Calculated properties

compound; symmetry; theory; result
PdOs2O6; Immm; DFT-r2SCAN; "G 106 GPa; modulus of elasticity in tension 276 GPa"
BaTi2PdAs4; Pbcm; DFT-r2SCAN; formation enthalpy -0.92 eV/atom